Computed values

Crystal  Symmetry  System  Theory  Remark  Surface energy [J m-2]
intermetallic FeRh₂Sn(100) surface  I4/mmm, #139  4.1-Å-thick slab  HSE03  doubtful: it includes the strain energy of another functional's geometry  1.80